Simulation summary

| Crystal | Space group | System | Theory | Remark | Result |
|---|---|---|---|---|---|
| Pt | Fm-3m | vacancy-mediated aluminum diffusion on the platinum sublattice, path: the lowest for long-range travel | PBEsol | this method missed its lab check | activation volume for migration (positive when the barrier increases with pressure) 2.2 Å3; minimum ∂Em/∂ε_biax over orientations, (111) plane, tensile strain positive -57 meV/%; strain derivative of the migration barrier for biaxial strain in the (111) plane (tensile positive), maximum over orientations -14 meV/%; lowest (signed) strain coefficient of the migration energy among orientations, under uniaxial tension along [100] -79 meV/%; highest change in migration barrier per unit tensile strain over all orientations, uniaxial stress along [100] 30 meV/% |
| Si(111) with one Si-H bond per outermost atom, of which 0.9 per nm² are converted to Si-I | - | recoil ejection of SiI from the surface, single trajectory, recoil energy 30.81 eV, whole SiI group kicked along the outward surface normal, 3 Si–Si bonds to the surface, group's Si atom 2.49 Å below the topmost atom, 1.15 nm² cell, 0 K | r²SCAN molecular dynamics | - | SiI restoring force (t = 63.31 fs) 1.49 eV/Å; SiI restoring force (t = 73 fs) 1.01 eV/Å |
| Zr in hcp Ru at the symmetric tilt grain boundary with boundary plane (11-23) and rotation axis [1-100] | - | solute coverage of one atom per 0.83 nm² | RPBE | the same calculation in r2SCAN missed its lab check | segregation energy at the preferred site with respect to the substitutional position in bulk Ru (negative = exothermic) -1.49 eV |
| F on O's site in amorphous Ga-Zn oxide (Ga:Zn = 1:2) | - | - | HSE06 (relaxed in HSE06) | a learned potential made the glass; not checked against measurements | standard deviation σ of the site-resolved reaction energies for filling oxygen vacancies of charge 0 from ½F2 to give defects of charge +1 with the Fermi level at the bottom of the conduction band 0.38 eV; standard deviation σ of the site-resolved reaction energies for filling oxygen vacancies of charge +2 from ½F2 to give defects of charge +1 with the Fermi level at the bottom of the conduction band 0.43 eV |